{"compound": "anatase TiO2", "space_group": "I41/amd", "system": "Ni on Ti's site, charge -1, spin 1/2, about D2d symmetry, nucleus: Ti with 6 O at 1.93 to 2.03 Å, 2.99 Å from the atom with the most spin, mean of 4 alike", "method": "r2SCAN on HSE06 geometries", "remark": "not checked against measurements", "CQ(⁴⁷Ti) [MHz]": -4.53}